DFT results

According to DFT (r2SCAN), a neutral V_Cu center (next to 4 Co, 6 Cu and 2 Ni) in Cu4NiCo3 in Amm2, no. 38 (32-site supercell, all Δμ = 0 relative to the elemental phases) has a defect formation enthalpy ΔHf of 1.30 eV.
According to PET-OMat-S (machine-learned potential), a (110) slab of GaAu2Y3 in P4/mmm, no. 123 (10.0 Å slab) has a surface energy γ of 0.88 J/m^2.